Computed values

crystal; symmetry; case; method; remark; result
CsNaCdO2; C2/m, #12; -; CAM-B3LYP; -; lowest zone-centre optic mode frequency (negative when imaginary) 25.92 cm^-1
CaCo2O6; P-31m, #162; +1.5% uniaxial strain along [11-20]; r2SCAN meta-GGA; doubtful: the cells may differ in a second way, such as a distortion that only some of them made, so their differences needn't come from the stated change; lowest zone-centre optic mode frequency (negative when imaginary) -296.0 cm^-1
In2Al2SbAs3; P-4m2, #115; -1.5% uniaxial strain along [001]; DFT-LDA; -; lowest zone-centre optic mode frequency (negative when imaginary) 35.94 cm^-1
Pt4S3Se5; P3m1, #156; -; rVV10; -; lowest zone-centre optic mode frequency (negative when imaginary) 24.52 cm^-1
Ra2ZnSeO6; Fm-3m; -; HISS+SOC; -; lowest zone-centre optic mode frequency (negative when imaginary) 65.29 cm^-1
CaLaRh2; P4/mmm, #123; -; PET-OMat-S (machine-learned potential); -; lowest zone-centre optic mode frequency (negative when imaginary) 75.65 cm^-1
AgPbIrH6; P3m1; -; DFT (PBEsol); -; "lowest zone-centre optic mode frequency (negative when imaginary) -158.7 cm^-1; one-third of the trace of the high-frequency dielectric tensor 7.925; n_∞ (orientational average) 2.815; extraordinary minus ordinary refractive index -0.394"
LaIn2BiTe4; P2/m, #10; +3.6% biaxial strain in the (001) plane; BEEF-vdW; doubtful: differences from other cells or methods may come from unequal k-meshes, smearings or other settings; lowest zone-centre optic mode frequency (negative when imaginary) -27.96 cm^-1
HfSn4S3Se7; P3m1, #156; -; PET-OMat-S+D3(BJ) (machine-learned potential); -; lowest zone-centre optic mode frequency (negative when imaginary) 13.25 cm^-1
ZrPtCuAl; F-43m, #216; -; HISS; -; lowest zone-centre optic mode frequency (negative when imaginary) 91.78 cm^-1
Ba2GaAl; R3m; +3% biaxial strain in the (0001) plane; r2SCAN meta-GGA; -; lowest zone-centre optic mode frequency (negative when imaginary) 52.35 cm^-1
SrBi2O6; P-31m; -; PET-MAD-S 1.6 (machine-learned potential); -; lowest zone-centre optic mode frequency (negative when imaginary) 87.58 cm^-1